* C (space group R-3): PBEsol (remark: doubtful: it includes the strain energy of another functional's geometry) energy difference ΔE relative to the diamond-type (A4) structure 797.6 meV atom⁻¹